Computed values

When a Ga atom (bonded to 4 O; 2.54 Å from the defect) at interstitial H (charge -1; as a hydroxyl; nearest metals Ga at 2.5 Å, In at 2.8 Å, Zn at 3.1 Å, Ga at 3.2 Å and Zn at 5.4 Å) in amorphous InGaZnO4 of low density (5.24 g/cm³) is calculated with r²SCAN (remark: not checked against measurements; a learned potential made the glass; it may ionize in a larger cell; metals trap two of the electrons, and in HSE06 such forms are almost never as stable as charge +1; includes a lasting rearrangement of the glass; without the cell's charged background, about 0.2 eV higher per unit of positive charge; with the core hole its sign may differ), the initial-state Ga 1s binding-energy shift (relative to its element's mean in the defect-free film) is 0.67 eV and the initial-state Ga 1s binding-energy shift (relative to the same atom without the defect) is 0.39 eV.